At the optB88-vdW level, CaIr2Pb7 in I4/mmm (at the lattice parameters of CaIr2In7) shows an electronic DOS in a window of about ±0.2 eV centered on the Fermi energy of 0.439 states/eV per atom. At the HSE level, MgYAu2 in P63/mmc shows an electronic DOS in a window of about ±0.2 eV centered on the Fermi energy of 0.538 states/eV per atom, a G_H of 32.75 GPa, an aggregate Young's modulus Y (VRH) of 87.57 GPa, a C11 of 132.2 GPa, a C12 of 74.53 GPa and a C13 of 59.39 GPa. At the WC level, CuZn in Pmmn shows an electronic DOS in a window of about ±0.2 eV centered on the Fermi energy of 0.268 states/eV per atom. According to MVS, europium (Eu) in P63/mmc has an electronic DOS in a window of about ±0.2 eV centered on the Fermi energy of 1.063 states/eV per atom, a Fermi velocity averaged over the Fermi surface of 3.127 10⁵ m/s, a spin polarization near E_F of 44.59 % and a maximum spin magnetic moment on a single atom of 6.953 μ_B. As measured, Eu (bcc, Im-3m) has an ordered moment of 5.9 μB (for Eu, helicoidal structure). At the GGA-PBEsol level, Ti3MoSi4 in Pm (-4.5% biaxial strain in the (001) plane, other dimensions held) shows an electronic DOS in a window of about ±0.2 eV centered on the Fermi energy of 0.508 states/eV per atom, a strain energy per atom of 86.17 meV atom⁻¹ and an average in-plane normal stress (+ tensile, − compressive) of -23.36 GPa. At the BEEF-vdW level, Sr4AgCu3 in Pmm2 (-0.5% uniaxial strain along [100]) shows an electronic DOS in a window of about ±0.2 eV centered on the Fermi energy of 0.573 states/eV per atom. According to HSE, Ba2Cu4Sn3Bi in P-4m2 (biaxial ε_∥ = -2%, (100) plane) (remark: doubtful) has an electronic DOS in a window of about ±0.2 eV centered on the Fermi energy of 0.446 states/eV per atom. According to WC, Sc4Sb3Se in Cmmm has an electronic DOS in a window of about ±0.2 eV centered on the Fermi energy of 0.331 states/eV per atom.